First-principles data

In4YGaAl6N12 (space group P1, triclinic) / hybrid DFT (HSE06) (remark: doubtful: it includes the strain energy of another functional's geometry) / energy of mixing from In2GaAl3N6 and In2YAl3N6 in the Cm structure: -0.842 meV/atom